Calculations on V2SiO5 (Fddd) with r2SCAN+U yield a total magnetic moment per atom of 0.00 μ_B/atom.
With r2SCAN+rVV10 fit to orders, we obtain for CrSeBr (P-3m1) a spin-wave bandwidth from exchange constants fitted to magnetic orderings of 142 meV, a Curie-Weiss temperature from energy mapping of 569 K and a mean-field magnetic transition temperature from exchange constants fitted to the energies of spin configurations of 569 K.
Calculations on orthorhombic CoCd$_2$O$_4$ (Fddd) with hybrid DFT (HSE06) yield an enthalpy of formation of -0.92 eV/atom.
Calculations on orthorhombic MoFeCsO$_5$ (Pnma) with r2SCAN+U yield a total magnetic moment per atom of 0.00 μ_B/atom.
With DFT (r2SCAN), we obtain for Ti3Te2 (I4/mmm) a maximum local magnetic moment of 0.97 Bohr magnetons, a magnetization of 0.00 T, a magnitude of the spin polarisation P at the Fermi energy of 0.00 % and a min(E$_{non}$-FM) − E$_{FM}$ of -52.2 meV per magnetic atom.
With DFT (r2SCAN), we obtain for Sm2Mn2Co15 (R-3m) a mean atomic volume of 13.1 Å3/atom.
With DFT (r2SCAN), we obtain for tetragonal Mn$_4$LuC$_4$ (I4/m) a total magnetic moment per atom of 0.00 μ_B/atom.
With DFT (r2SCAN), we obtain for orthorhombic InV$_2$Ta (Cmcm) a mass per unit volume of 9.74 g/cm^3, an energy above the convex hull of competing phases of 9 meV atom⁻¹ and an energy of cohesion of 5.04 eV/atom.
Calculations on tetragonal LiFeO$_4$ (P4$_2$/n) with r2SCAN+U yield a calculated electronic band gap of 2.16 eV.
Calculations on orthorhombic VMg$_2$O$_3$ (Pmma) with r2SCAN+U yield a mass per unit volume of 4.26 g/cm^3 and an energy above the convex hull of competing phases of 37 meV atom⁻¹.
With r2SCAN+U, we obtain for TaMo2O6 (P42nm) a total magnetic moment per atom of 0.00 μ_B/atom.
Calculations on orthorhombic Mn$_3$CuLiTe$_4$ (Pna2$_1$) with DFT (r2SCAN) yield a mass per unit volume of 5.85 g/cm^3 and an energy of cohesion of 3.20 eV/atom.
With GW (G0W0 from r2SCAN), we obtain for monoclinic ordered Na$_{0.5}$Li$_{0.5}$TiHF$_6$ (C2/c) a calculated electronic band gap of 9.38 eV.
With DFT (r2SCAN), we obtain for SrHf2CoP4 (P21/m) a mean atomic volume of 18.7 Å3/atom.
With DFT (r2SCAN), we obtain for tetragonal GaNi$_2$Ta$_3$ (P4/mmm) a mass per unit volume of 13.70 g/cm^3, an energy above the convex hull of competing phases of 167 meV atom⁻¹, an energy of cohesion of 6.17 eV/atom and a Fermi-level density of states of 0.87 per eV per atom.
With r2SCAN+U, we obtain for rhombohedral Ba$_3$Mn$_2$O$_8$ (barium manganate(V)) (R$\bar{3}$m) a total magnetic moment per atom of 0.00 μ_B/atom.
With PBEsol+DMFT at 600 K with a fixed double counting, we obtain for TcPd5 (C2/m) (double counting: fixed, bands: pbesol, kelvin: 600) a proportion of states on the magnetic ions at the poorer edge of the DMFT band gap, defined as 0 if the gap is absent or set by a broad band of 0.00 %.
With DFT (r2SCAN), we obtain for orthorhombic CoCr$_3$B$_2$ (Fmm2) (spin-restricted) an enthalpy of formation of -0.19 eV/atom.
Calculations on Cu7MnFe10O24 (C2/m) with DFT (r2SCAN) yield a total magnetic moment per atom of 0.00 μ_B/atom.
With r2SCAN+U, we obtain for TiW2O6 (P21/c) an enthalpy of formation of -2.42 eV/atom.
Calculations on monoclinic Mo$_9$Si (C2/m) with DFT (r2SCAN) yield an enthalpy of formation of -0.04 eV/atom.
Calculations on cubic Fe$_5$AgO$_8$ (P4$_3$32) with r2SCAN+U yield a maximum local magnetic moment of 3.92 Bohr magnetons, a magnetization of 0.38 T and a min(E$_{non}$-FM) − E$_{FM}$ of -240 meV per magnetic atom.
Calculations on the (210) surface plane of cubic Al$_2$CuCo$_3$Ti$_2$ (Pn$\bar{3}$m) with DFT (r2SCAN) yield a surface formation energy of 2.59 J/m2.
With r2SCAN+rVV10, we obtain for monoclinic La$_2$SbO$_5$ (P2$_1$/c) a calculated E$_g$^dir of 3.65 eV.
With DFT (r2SCAN), we obtain for orthorhombic Sc$_3$LaO$_6$ (P2$_1$2$_1$2$_1$) a total magnetic moment per atom of 0.00 μ_B/atom.
Calculations on hexagonal ZnCr$_2$N (P6$_3$/mmc) with DFT (PBEsol) yield a mean atomic volume of 10.6 Å3/atom.
With DFT (r2SCAN), we obtain for monoclinic Ga$_2$B (P2) a mass per unit volume of 5.39 g/cm^3, an energy above the convex hull of competing phases of 90 meV atom⁻¹, an energy of cohesion of 3.87 eV/atom and a Fermi-level density of states of 0.19 per eV per atom.
Calculations on tetragonal BeSi$_2$Sb$_2$ (I4$_1$/amd) with r2SCAN+rVV10 yield an enthalpy of formation of 0.05 eV/atom.
Calculations on monoclinic RuSiO$_5$ (P2) with r2SCAN+U yield a mass per unit volume of 4.15 g/cm^3 and an energy above the convex hull of competing phases of 81 meV atom⁻¹.
Calculations on Sr3TaO5 (P-3) with DFT (r2SCAN) yield an enthalpy of formation of -3.03 eV/atom.
Calculations on Li2FeF4 (I41/amd) with r2SCAN+U yield a mean atomic volume of 10.3 Å3/atom.
Calculations on triclinic Ca$_3$CTe (P$\bar{1}$) with DFT (r2SCAN) yield a total magnetic moment per atom of 0.00 μ_B/atom.